* RbMnCrF6 (P312): r2SCAN+U fluorine electric field gradient (Vzz) 7.04 ×10²¹ V/m², F quadrupolar asymmetry parameter ηQ 0.65